{"compound": "Sc5HfN6", "space_group": "C2/m", "method": "DFT (PBEsol)", "Debye characteristic temperature from elastic data [K]": 793.5}